Simulation summary

Formula	Symmetry	System	Method	Result	observed
Y4AgLi3Se8	P-3m1, trigonal	-	PBEsol	crystal density 5.131 g/cm3; average nearest-neighbor distance 2.818 Å; cell length a 7.935 Å; c-axis lattice parameter 6.623 Å; average nearest-neighbor distance at the 6-coordinate Y site 2.837 Å	-
Ga2Fe3Si4	Cmcm, orthorhombic	-	r²SCAN	crystal density 6.311 g/cm3; average nearest-neighbor distance 2.360 Å; cell length a 3.597 Å; unit-cell edge length b 12.18 Å; c-axis lattice parameter 10.07 Å; average nearest-neighbor distance at the 11-coordinate Ga site 2.627 Å	-
HgPb2S3	Immm, orthorhombic	-	r²SCAN	crystal density 7.925 g/cm3; average nearest-neighbor distance 2.818 Å; cell length a 4.086 Å; unit-cell edge length b 5.960 Å; c-axis lattice parameter 12.24 Å; average nearest-neighbor distance at the 6-coordinate S site 2.920 Å	-
MoSn2Se3Te3	P3m1	-	r2SCAN+rVV10	crystal density 6.484 g/cm3; average nearest-neighbor distance 2.752 Å; cell length a 3.799 Å; c-axis lattice parameter 19.53 Å; average nearest-neighbor distance at the 6-coordinate Sn site 2.757 Å	-
Al2PtCo3Cu2	Pmmm, orthorhombic	-	r²SCAN	crystal density 9.347 g/cm3; average nearest-neighbor distance 2.491 Å; cell length a 3.706 Å; unit-cell edge length b 3.850 Å; c-axis lattice parameter 6.883 Å; average nearest-neighbor distance at the 12-coordinate Cu site 2.595 Å	-
ordered In0.2Al0.8Sb0.8As0.2	I-4, tetragonal	-	r²SCAN	crystal density 4.492 g/cm3; average nearest-neighbor distance 2.597 Å; cell length a 9.713 Å; c-axis lattice parameter 6.150 Å; average nearest-neighbor distance at the 4-coordinate Sb site 2.708 Å	-
plutonium monosulfide	P63/mmc, hexagonal	atoms initially in the NiAs-type arrangement	PBEsol	crystal density 10.64 g/cm3; average nearest-neighbor distance 2.785 Å; cell length a 3.853 Å; c-axis lattice parameter 6.706 Å; minimum Pu–neighbor distance d_min 2.785 Å	PuS (face-centered cubic, Fm-3m): density = 10.6 g/cm³
C10F8N2	P21/c, monoclinic	-	r2SCAN+D3(BJ)	crystal density 1.892 g/cm3; average nearest-neighbor distance 1.308 Å; cell length a 4.609 Å; unit-cell edge length b 9.672 Å; c-axis lattice parameter 11.87 Å; lattice parameter β (conventional cell) 94.98 degrees	-